Computed values

Formula	Case	Theory	Remark	Thermochemical threshold energy at 0 K [eV]
gas-phase dissociative ionization e⁻ + tBuNHNH2 → (CH3)3CNNH2 + H⁺ + 2 e⁻	parent molecule: tert-butylhydrazine	CCSD(T)//ωB97X-D3(BJ)	-	17.01
gas-phase dissociative electron attachment e⁻ + PtHMe3 → PtMe3⁻ + H	-	ωB97M-V//ωB97X-D3(BJ)	not checked against measurements	0.32
reaction BiOCl(g) + e⁻ → BiO⁺(g) + Cl(g) + 2e⁻	-	r2SCAN-D4//ωB97X-D3(BJ)	not checked against measurements	11.25
gas-phase dissociative ionization e⁻ + Pt(acac)2 → Pt(acac)⁺ + acac + 2 e⁻	acac: acetylacetonato	B2GP-PLYP-D3(BJ)//ωB97X-D3(BJ)	not checked against measurements	12.02
polar dissociation of an isolated NbOBr₂ molecule to NbBr₂⁺ and O⁻ by electron impact	-	ωB97M-V//ωB97X-D3(BJ)	not checked against measurements; unsure, as CCSD(T) disagrees	13.69
gas-phase dissociative electron attachment e⁻ + TiCp(OH) → TiCp + OH⁻	-	CCSD(T)//ωB97X-D3(BJ)	not checked against measurements; a ground state's spin is unsure	3.84
gas-phase negative-ion formation process AuS + e⁻ → S⁻ + Au	-	r2SCAN-D4//ωB97X-D3(BJ)	not checked against measurements; includes a large, rough spin-orbit shift	0.91
dissociation of an isolated AsHBr molecule into AsBr and H⁻ upon capture of a free electron	-	CCSD(T)//ωB97X-D3(BJ)	not checked against measurements	2.00
gas-phase dissociative ionization e⁻ + Hf(OMe)4(AsH3) → Hf(OMe)3(AsH3)⁺ + OCH3 + 2 e⁻	-	PBE0-D3(BJ)//ωB97X-D3(BJ)	not checked against measurements	9.38
the gas-phase dissociative ionization e⁻ + GaCl2(NEtMe) → GaCl2 + NEtMe⁺ (rearranged) + 2 e⁻	-	B2GP-PLYP-D3(BJ)//ωB97X-D3(BJ)	not checked against measurements	8.40
gas-phase dissociative ionization e⁻ + BCl(NEtMe) → B(NEtMe) + Cl⁺ + 2 e⁻	-	PBE0-D3(BJ)//ωB97X-D3(BJ)	not checked against measurements	17.00
Cl⁺ fragment ion production via e⁻ + SnCl₂(C₂H₄) → SnCl(C₂H₄) + Cl⁺ + 2e⁻ in the gas phase	-	r2SCAN-D4//ωB97X-D3(BJ)	not checked against measurements	16.66
gas-phase dissociative ionization e⁻ + InMe2(OH) → InMe(OH) + CH3⁺ + 2 e⁻	-	B2GP-PLYP-D3(BJ)//ωB97X-D3(BJ)	not checked against measurements	12.33
gas-phase dissociative ionization e⁻ + TeH(NHMe) → TeH + NHMe⁺ (rearranged) + 2 e⁻	-	CCSD(T)//ωB97X-D3(BJ)	not checked against measurements	7.86
gas-phase ion-pair formation e⁻ + Al(iPr)Cl → AlCl⁻ + iPr⁺ + e⁻	-	r2SCAN-D4//ωB97X-D3(BJ)	not checked against measurements	8.24
electron-attachment-induced fragmentation of vapor-phase SiH₂(OH)₂ into SiH(OH)₂⁻ and neutral H	-	CCSD(T)//ωB97X-D3(BJ)	not checked against measurements	2.91